DFT results

According to r2SCAN ΔSCF on r2SCAN+rVV10 geometries, a Hf atom (in C12H33HfN4; bonded to 4 N, and to 2 O of the surface) of reacted Hf(NEtMe)4 (turned into C12H33HfN4 (with H from the slab, on Hf and O)) on hydroxylated monoclinic HfO2(-111), with 2.3 terminal OH, 2.3 bridging OH and 2.3 H2O per nm² (coverage 0.76 per nm²) (remark: not checked against measurements; other products may be lower; less sure for a transition metal in a compound) has a core-level Hf 4f7/2 binding-energy shift (relative to Hf bonded to 4 N in gaseous Hf(NEtMe)4) of 0.60 eV, an initial-state part of the Hf 4f7/2 shift (relative to Hf bonded to 4 N in gaseous Hf(NEtMe)4) of 1.44 eV and a final-state (screening) part of the Hf 4f7/2 shift (relative to Hf bonded to 4 N in gaseous Hf(NEtMe)4) of -0.84 eV.
At the HSE06-D3(BJ)//r2SCAN+rVV10 level, the reaction O-Sc(C5H5)2* + H2O → O-Sc(C5H5)(OH)* + CpH (co-reactant's ligand exchange; following O-H* + ScCp3 → O-Sc(C5H5)2* + CpH; the grafted Sc is bonded to one O and one OH of the surface) on OH-terminated α-cristobalite SiO2(101) with 4.9 OH nm⁻² as single silanols (1.63 nm² cell) (remark: not checked against measurements; includes a rearrangement of the surface) shows an adsorption energy before reaction (negative if bound) of -1.11 eV.
At the DFT (r2SCAN) level, one impact of a neutral 25 eV Ne atom on Br-Si(100)(2×1) with one Si-Br bond on each dimer atom (incident along the normal, aimed at a point 0.1 Å from the highest Si atom, on a line that passes 0.77 Å from Br 2.1 Å above the top and 0.10 Å from Si at the top, slab at 0 K, at the moment of the greatest force on the projectile) (remark: not checked against measurements; one trajectory, not a mean) shows a potential energy (relative to the slab at rest and the projectile far away) of 14.86 eV.
At the HSE06 ΔSCF on r2SCAN+rVV10 geometries level, an O atom (bonded to C and Si) of intact adsorbed SiPh(OMe)3 on amorphous Al2O3 with 7.2 OH groups/nm² (coverage 0.45 per nm²) (remark: its lab check passed, but had no case like this; one small patch, and a learned potential made the glass; the surface is metastable, as it has a lower form) shows a core-level O 1s binding energy (from the vacuum level of the adsorbate-free surface, calibrated to one measured line) of 537.96 eV and a core-level O 1s binding-energy shift (relative to the substrate's own line) of 1.97 eV.
According to rev-vdW-DF2//r2SCAN+rVV10, the reaction S-H* + TiCl4 → S-TiCl3* + HCl (first ligand exchange) on SH/H-terminated Ge(100)-(2×1), one of each per dimer, with all SH groups on the same side of the dimer row (1.28 nm² cell) (remark: r2SCAN+rVV10 missed its lab check on barriers) has an activation barrier (from the adsorbed state) of 0.70 eV, a transition-state energy (relative to the separated reactants) of 0.33 eV, a reverse barrier (from the adsorbed products) of 0.03 eV and an overall barrier (largest rise from any state to a later one, desorption included) of 0.70 eV.
According to LAK on r2SCAN geometries, an O atom (bonded to 4 In at 2.06 to 2.23 Å) in In-Ga-Zn oxide (amorphous, 4:1:1 metal atomic ratio) (defect-free, quenched sample 6) (remark: such values missed their lab check; a learned potential made the glass) has a quadrupole coupling C_Q of ¹⁷O of 2.13 MHz.
According to HSE06 on r2SCAN geometries, F on N's site at the threading screw (c-type) dislocation in GaN (P63mc) (Burgers vector [0001], line along [0001], lowest core structure found, one defect per 10.4 Å of line) (remark: not checked against measurements) has a most stable charge state (at the core, Fermi level at mid-gap) of 2 e, a most stable charge state (in the bulk, Fermi level at mid-gap) of 2 e, a transition level above the bulk valence band (+2/0, at the core) of 1.68 eV and a transition level above the bulk valence band (+2/0, in the bulk) of 2.68 eV.
At the DFT-PBEsol level, the band of the O-H stretch of hydrogen-bonded OH bonded to Ga and In (the higher in wavenumber of 2 such; one mode per cell) at the reacting site before the step O-H* + O-SiH2(NEt2)* → (O)2SiH2* + HNEt2 (earlier: SiH2(NEt2)2 binds at O-H and loses NEt2 as HNEt2) on amorphous InGaZnO4 with 6.9 OH/nm² (1.2 nm² cell) (remark: not checked against measurements; one small patch, and a learned potential made the glass; rough, from few k-points) shows an infrared intensity (per cell, summed over both in-plane directions) of 2000 km/mol.